First-principles data

DFT-HSE06 gives the point defect Zr_C in cubic carbon in #227 (charge -1, spin 1/2, about D2d symmetry, nucleus: C with 4 C at 1.53 to 1.57 Å, 2.96 Å from the atom with the most spin, mean of 8 alike) a principal ¹³C hyperfine value (smallest in size) of 5.54 MHz, a principal ¹³C hyperfine value (middle in size) of 5.75 MHz, a principal ¹³C hyperfine value (largest in size) of 6.99 MHz and a core-polarization part of the isotropic ¹³C hyperfine coupling of 0.35 MHz.
DFT-r2SCAN predicts that a C vacancy near the 4H-SiC/nitrided SiO2 interface, polar faces (3.2 Å into the 4H-SiC from interface 2, the C face, (000-1), of 4H-SiC against nitrided SiO2, at a site bonded to 4 Si) (remark: one site in one model; includes a wider rearrangement of the stack; the carrier is trapped on other atoms nearby; involves a charge that breaks a bond of the interface's own; not converged with the cell's size; the same calculation in HSE06 missed its lab check) has an effective correlation energy U (charge +1) of 0.39 eV.